Computed values

a-InGaZnO4 terminated by OH at an areal density of 6.9 nm⁻², band of the O-H stretch of weakly hydrogen-bonded OH bonded to Ga and W (one mode per cell) at the reacting site after the step O-WF5* + H2O → O-WF4(OH)* + HF (earlier: WF6 binds at O-H and loses F as HF), 1.2 nm² supercell | DFT-PBEsol (remark: one small patch, and a learned potential made the glass; the product may have lower forms) | mean length of the stretching bonds 0.982 Å
MoS2 monolayer after addition of F at an areal density of 2.9 per square nanometre, recoil ejection of S2MoF3 from the surface, 4.113 eV of recoil energy imparted along the outward normal to the entire S2MoF3 moiety, attached via 2 S–Mo bonds with its S lying 3.93 Å beneath the topmost atom, 1.40 nm² simulation cell, 0 K, single run | r²SCAN molecular dynamics | rise of the S2MoF3 (at 27.66 fs) 0.510 Å | rise of the S2MoF3 (at 60.35 fs) 1.03 Å | rise of the S2MoF3 (at 99.58 fs) 1.51 Å | rise of the S2MoF3 (at 158.42 fs) 2.01 Å
bare molybdenum (110) substrate, band of the antisymmetric deformation of CH3 bonded to Al (mixed with the antisymmetric deformation of CH3 bonded to Al and Mo; 2 modes per cell) at the reacting site after the step AlMe3 → AlMe2* + Me*, 1.1 nm² supercell | r²SCAN+rVV10 (remark: the product may have lower forms) | share of the named motion in the band 74 %
Hf0.5Zr0.5O2 on Si(001) with an interfacial SiO2 layer, Si atom (bonded to 3 O at 1.62 to 1.67 Å and 1 Si at 2.42 Å; 1.3 Å from the defect's centre; 1.1 Å into the amorphous SiO2 from the SiO2/Hf0.5Zr0.5O2 interface nearest the channel's lower face) at an O vacancy (charge 0; 2.3 Å into the amorphous SiO2 from the SiO2/Hf0.5Zr0.5O2 interface nearest the channel's lower face) in a stack | r²SCAN ΔSCF on HSE06 geometries (remark: atoms' shifts narrowly missed their lab check; one small model of the interface; includes a wider rearrangement of the stack; the frozen core made Si's shifts 12% too large in test molecules) | core-level Si 2p binding-energy shift (relative to the same atom without the defect) -1.13 eV